DFT (r2SCAN) predicts that Ti<sub>In</sub> in ordered In<sub>0.5</sub>Ga<sub>0.5</sub>AlO<sub>3</sub> [R-3, #148] (on 1 of 4 sublattice sites) has a total spin magnetic moment of the cell of 1 μ_B and a largest atomic spin magnetic moment of 0.782 μ_B. DFT (PBEsol) gives V<sub>Se</sub> (q = 0) (next to 4 Ca) in BaCa<sub>2</sub>ZnSe<sub>4</sub> [Cmcm, #63] (supercell of 32 atoms) (remark: doubtful: the moment doesn't fit the electron count, so bands are partly filled on this k-mesh) a total spin magnetic moment of the cell of 0.889 μ_B and a largest atomic spin magnetic moment of 0.035 μ_B. hybrid DFT (HSE06) predicts that Gd<sub>Ca</sub> in calcium tin oxide [R-3, #148] (12.5% Gd substitution) (remark: doubtful) has a total spin magnetic moment of the cell of 7 μ_B and a largest atomic spin magnetic moment of 6.927 μ_B. rev-vdW-DF2 predicts that Ir<sub>Mg</sub> (4-fold site) in magnesium orthosilicate [Cmc2<sub>1</sub>, #36] (on 1 of 12 sublattice sites) has a total spin magnetic moment of the cell of 0.998 μ_B and a largest atomic spin magnetic moment of 0.721 μ_B. DFT (PBEsol) gives Se<sub>N</sub> in Al<sub>6</sub>C<sub>3</sub>N<sub>2</sub> [R-3m, #166] (on 1 of 8 sublattice sites) (remark: doubtful) a total spin magnetic moment of the cell of 0.125 μ_B and a largest atomic spin magnetic moment of 0.004 μ_B. DFT (LDA) gives Nb substituting for Si in In2Si2O7 [C2/m] (25% Nb) (remark: doubtful: the moment doesn't fit the electron count, so bands are partly filled on this k-mesh) a total spin magnetic moment of the cell of 0.610 μ_B and a largest atomic spin magnetic moment of 0.358 μ_B. hybrid DFT (HSE06) predicts that V<sub>Si</sub> (q = 0) (site 1 of 9) in ordered Ge<sub>0.4375</sub>Si<sub>0.5625</sub> [Cm, #8] (supercell of 48 atoms) (remark: doubtful: the moment doesn't fit the electron count, so bands are partly filled on this k-mesh) has a total spin magnetic moment of the cell of 1 μ_B and a largest atomic spin magnetic moment of 0.223 μ_B. SCAN gives Mn<sub>Si</sub> in Si<sub>2</sub>CN<sub>4</sub> [Aea2, #41] (25% Mn substitution) a total spin magnetic moment of the cell of 3 μ_B and a largest atomic spin magnetic moment of 2.707 μ_B. DFT (PBEsol) predicts that Mn<sub>Ge</sub> in Cd<sub>2</sub>GeAs<sub>4</sub> [Pnma, #62] (on 1 of 4 sublattice sites) (remark: doubtful: the moment doesn't fit the electron count, so bands are partly filled on this k-mesh) has a total spin magnetic moment of the cell of 3.653 μ_B and a largest atomic spin magnetic moment of 3.250 μ_B. DFT (r2SCAN) predicts that a neutral Li-on-Rh antisite in Li2CuRhO4 [P2/m] (32-atom cell) has a total spin magnetic moment of the cell of 4 μ_B and a largest atomic spin magnetic moment of 0.747 μ_B. TASK predicts that Te substituting for Ga in chalcopyrite AgGaSe2 [I-42d] (25% Te) has a total spin magnetic moment of the cell of 1 μ_B and a largest atomic spin magnetic moment of 0.255 μ_B. hybrid DFT (HSE06) predicts that Fe<sub>Pt</sub> (site 2 of 4) in PtSeTe [P3m1, #156] (25% Fe substitution) has a total spin magnetic moment of the cell of 4.63 μ_B and a largest atomic spin magnetic moment of 3.832 μ_B. DFT (r2SCAN) gives Zn substituting for B (site 2 of 5) in Al2B5N7 [R3m] (20% Zn) (remark: doubtful: the moment doesn't fit the electron count, so bands are partly filled on this k-mesh) a total spin magnetic moment of the cell of 0.721 μ_B and a largest atomic spin magnetic moment of 0.454 μ_B. DFT (r2SCAN) gives V<sub>O</sub> (q = 0) (next to 1 Nb and 2 Ni) in NiNbO<sub>4</sub> [I4<sub>1</sub>md, #109] (supercell of 36 atoms) a total spin magnetic moment of the cell of 8 μ_B and a largest atomic spin magnetic moment of 1.425 μ_B. DFT (r2SCAN) predicts that Cr<sub>V</sub> (next to 3 S and 3 Se) in ordered VPtS<sub>1.5</sub>Se<sub>2.5</sub> [P1, #1] (on 1 of 4 sublattice sites) has a total spin magnetic moment of the cell of 5 μ_B and a largest atomic spin magnetic moment of 2.793 μ_B. DFT (PBEsol) gives Zr<sub>W</sub> in wolframite-type magnesium tungsten oxide (on 1 of 4 sublattice sites) a total spin magnetic moment of the cell of 2 μ_B and a largest atomic spin magnetic moment of 0.397 μ_B. TASK predicts that W substituting for Si in orthorhombic BeSiN2 [Pna21] (1 in 16) has a total spin magnetic moment of the cell of 1.999 μ_B and a largest atomic spin magnetic moment of 1.521 μ_B. WC predicts that As<sub>Sn</sub> in cubic dicalcium stannide [Fm-3m, #225] (on 1 of 8 sublattice sites) (remark: doubtful: the moment doesn't fit the electron count, so bands are partly filled on this k-mesh) has a total spin magnetic moment of the cell of 0.693 μ_B and a largest atomic spin magnetic moment of 0.007 μ_B. DFT (PBEsol) predicts that Be<sub>Ga</sub> in beta-gallium(II) selenide [P6<sub>3</sub>/mmc, #194] (on 1 of 16 sublattice sites) (remark: doubtful) has a total spin magnetic moment of the cell of 0.000 μ_B and a largest atomic spin magnetic moment of 0.000 μ_B. HSE12 predicts that Cu<sub>i</sub> (q = 0) in VPt<sub>2</sub>Se<sub>4</sub>Te<sub>2</sub> [C2/m, #12] (supercell of 27 atoms) has a total spin magnetic moment of the cell of 5.945 μ_B and a largest atomic spin magnetic moment of 1.941 μ_B. hybrid DFT (HSE06) gives Sb<sub>Te</sub> in Zn<sub>3</sub>S<sub>2</sub>Te [P3m1, #156] (on 1 of 4 sublattice sites) (remark: doubtful) a total spin magnetic moment of the cell of 0.000 μ_B and a largest atomic spin magnetic moment of 0.000 μ_B. r²SCAN+rVV10 gives Al substituting for Sn in tetragonal perovskite SnTiO3 [P4mm] (25% Al) a total spin magnetic moment of the cell of 1 μ_B and a largest atomic spin magnetic moment of 0.274 μ_B. DFT (r2SCAN) gives Zn<sub>Ge</sub> (q = 0) in ZnSnGe<sub>2</sub>O<sub>7</sub> [C2, #5] (supercell of 33 atoms) a total spin magnetic moment of the cell of 2 μ_B. hybrid DFT (HSE06) gives Sb<sub>Bi</sub> in Gd<sub>3</sub>Au<sub>3</sub>Bi<sub>4</sub> [I-43d, #220] (on 1 of 16 sublattice sites) a total spin magnetic moment of the cell of 84 μ_B and a largest atomic spin magnetic moment of 7.088 μ_B.